With r²SCAN, we obtain for the 96 O atoms in amorphous InGaZnO4 (cooled at 270 K/ps) (defect-free, quenched sample 3) (remark: not checked against measurements; a learned potential made the glass) a mean initial-state O 1s binding-energy shift (of the 8 bonded to 2 Ga and 1 Zn, relative to the mean of all) of 0.07 eV, a mean initial-state O 1s binding-energy shift (of the 3 bonded to 1 Ga and 2 Zn, relative to the mean of all) of -0.38 eV, a mean initial-state O 1s binding-energy shift (of the 5 bonded to 1 Ga and 3 Zn, relative to the mean of all) of 0.06 eV, a mean initial-state O 1s binding-energy shift (of the 9 bonded to 2 In and 1 Ga, relative to the mean of all) of -0.07 eV, a mean initial-state O 1s binding-energy shift (of the 3 bonded to 2 In and 2 Ga, relative to the mean of all) of 0.33 eV and a mean initial-state O 1s binding-energy shift (of the 11 bonded to 2 In, 1 Ga and 1 Zn, relative to the mean of all) of 0.00 eV.